Calculated properties

At the r2SCAN molecular dynamics level, one impact of a neutral 15 eV Ar atom on p(2×2)-reconstructed clean Si(100) with buckled dimers (incident along the normal, aimed at a point 0.1 Å from the highest Si atom, on a line that passes 0.10 Å from Si at the top and 1.82 Å from Si 1.4 Å below the top, slab at 0 K, depths below the host's highest atom, negative above it) (remark: one trajectory, not a mean) shows a kinetic energy of the slab (at 474.9 fs) of 3.87 eV and a kinetic energy of the slab (at 516.9 fs) of 4.29 eV.
At the r2SCAN molecular dynamics level, one impact of a neutral 14.3 eV Xe atom on clean (111) surface of platinum (incident at 45° from the normal, on a line that passes 1.72 Å from Pt at the top and 1.99 Å from Pt at the top, slab at 0 K, depths below the host's highest atom, negative above it) (remark: one trajectory, not a mean) shows a kinetic energy of the slab (at 1.3 fs) of 0.00 eV, a kinetic energy of the slab (at 16.5 fs) of 0.00 eV, a kinetic energy of the slab (at 30.6 fs) of 0.00 eV, a kinetic energy of the slab (at 44.8 fs) of 0.00 eV, a kinetic energy of the slab (at 59 fs) of 0.01 eV and a kinetic energy of the slab (at 73.9 fs) of 0.21 eV.